Computed values

Mo3SnS8 (space group #187) by r2SCAN+D3(BJ) => cell length a 3.274 Å, c 24.49 Å